At the r2SCAN molecular dynamics level, a recoiling N atom in Si3N4 (β-Si3N4 structure, on a threefold axis, bonded to 3 Si, 182-atom cell at 0 K, kicked about 3° off the line of one of its bonds, towards that neighbour, 3° from pointing at a bonded neighbour, 87° from the c axis, on a line that passes 0.1 Å from the Si atom 1.7 Å ahead, one trajectory after a recoil of 51.4 eV) shows a kinetic energy of the struck atom (at 2.54 fs) of 31.48 eV, a kinetic energy of the struck atom (at 3.43 fs) of 12.08 eV, a kinetic energy of the struck atom (at 5.1 fs) of 1.68 eV, a kinetic energy of the struck atom (at 7.76 fs) of 9.70 eV, a kinetic energy of the struck atom (at 11.38 fs) of 12.11 eV and a kinetic energy of the struck atom (at 17.53 fs) of 10.37 eV.

At the r2SCAN molecular dynamics level, the As knock-on in AlAs (F-43m) (E_PKA = 18.8 eV, one run, T = 0 K, 144 atoms, CN = 4 (Al), initial velocity along [0.32 -0.48 1], 26° off the PKA→bonded neighbor vector, impact parameter b = 1.1 Å to Al 2.2 Å ahead) shows a kinetic energy of the struck atom (at 6.19 fs) of 17.54 eV, a kinetic energy of the struck atom (at 7.87 fs) of 16.69 eV, a kinetic energy of the struck atom (at 13.22 fs) of 12.72 eV, a kinetic energy of the struck atom (at 19.52 fs) of 8.63 eV, a kinetic energy of the struck atom (at 26.78 fs) of 6.62 eV and a kinetic energy of the struck atom (at 41 fs) of 4.80 eV.